First-principles data

We ran r2SCAN on HSE06 geometries on Ge on Al's site next to S on N's site in wurtzite AlN (space group P63mc) (charge -1, spin 1/2, about Cs symmetry, nucleus: Al with 4 N at 1.86 to 1.91 Å, 3.18 Å from the atom with the most spin, mean of 2 alike) (remark: the isotropic part lacks core polarization) and found that its a$_{iso}$(²⁷Al) is 9.12 MHz and its b(²⁷Al) = (A$_∥$ − A$_{iso}$)/2 is 0.54 MHz.
We ran DD-PBE0 on HSE06 geometries on the Os$_{\mathrm{Al}}$ defect in alpha-alumina (space group R$\bar{3}$c, rhombohedral) (charge 0, spin 1/2, about C3 symmetry, nucleus: Al with 6 O at 1.85 to 1.99 Å, 3.55 Å from the atom with the most spin, mean of 3 alike) (remark: the isotropic part lacks core polarization) and found that its a$_{iso}$(²⁷Al) is 3.05 MHz and its b(²⁷Al) = (A$_∥$ − A$_{iso}$)/2 is 0.68 MHz.